compound & symmetry & system & method & remark & result \\
\hline
InAlPt4Ti4Sb2 & I-4 & - & revTPSS & doubtful & mean electron mass 0.70 m_e \\
SrTiVO5 & C2/c & Ba substituting for Sr, 1 in 4 & r2SCAN+D3(BJ)-ATM & doubtful: it includes the strain energy of another functional's geometry & substitution energy 0.2 eV \\
In4N2AsSb & Pmm2 & neutral antisite Sb on the As sublattice, periodic cell with 32 atoms & r2SCAN+SOC & - & density of states within about 0.4 eV of the Fermi level 0.223 states/eV per atom \\
Nb10Si7 & P-31m & neutral Si vacancy (6-fold site), periodic cell with 34 atoms & r2SCAN & doubtful: the average over energy may be far from the value at the Fermi level itself, and can even change the other way & density of states within about 0.4 eV of the Fermi level 0.564 states/eV per atom \\